Simulation summary

Task: estimate the Meep, on r²SCAN result for HfMnSi (#62).
Answer: wire-grid extinction ratio at 365 nm 27.7 dB and wire-grid transmittance at 365 nm 65 %